HfSiC2 (P3m1, #156) | AM05 (remark: doubtful: it includes the strain energy of another functional's geometry) | formation energy -0.1 eV/atom
Al2SiGeO7 (Cm, #8) | mBJ | electron effective mass 0.54 m_e